Computed values

r2SCAN with HSE06 band edges run on Ga7AlAs8 in F-43m, #216, Sb dopant on a Ga site, chemically ordered alloy, 4a site, 4 As neighbors, mean bond length 2.46 Å (remark: a further charge may be stable) finished: highest stable charge = 2 e, lowest stable charge = 0.00 e
DD-RSH-CAM run on zinc-blende ZnS in F-43m, #216, Br dopant on a S site (remark: this method missed its lab check) finished: highest stable charge = 1 e, lowest stable charge = 0.00 e
DD-RSH-CAM run on rhombohedral barium titanate in R3m, #160, Sn dopant on a Ba site (remark: a further charge may be stable) finished: highest stable charge = 2 e, lowest stable charge = 0.00 e
DD-RSH-CAM run on GaAl7N8 in Cm, Pt on Ga's site, an ordered alloy (remark: a charge may not be stable) finished: highest stable charge = 3 e
HSE06 run on cubic lanthanum oxide, Pt at an interstitial site (remark: a lower state may be missing; a further charge may be stable; this method missed its lab check) finished: highest stable charge = 4 e
r2SCAN with HSE06 band edges run on HZO in Cmmm, #65, P dopant on an O site, at the 4g position coordinated by 1 Hf and 2 Zr atoms, mean bond length 2.10 Å (remark: this method missed its lab check) finished: highest stable charge = 7 e
DD-RSH-CAM run on silicon carbodiimide nitride in Aea2, #41, Ta at an interstitial site (remark: a lower state may be missing; a further charge may be stable; the carriers may be the host's own; a charge may not be stable; this method missed its lab check) finished: highest stable charge = 4 e
r2SCAN with HSE06 band edges run on tungsten trioxide in P21/c, #14, Fe at an interstitial site (remark: a lower state may be missing; a further charge may be stable) finished: highest stable charge = 5 e, lowest stable charge = 1 e